Simulation summary

Q: What does HSE06, as a correction to r2SCAN+rVV10 give for the (100) surface of KInS2 [I4/mcm] (against: water)?
A: The IP (HSE06) is 6.75 eV and the depth of the HSE06 conduction band minimum below the vacuum level is 3.37 eV.

Task: estimate the DFT-HSE06 result for CdGa2O4 (cadmium gallate) [Pnma].
Answer: atomic volume 10.2 A^3/atom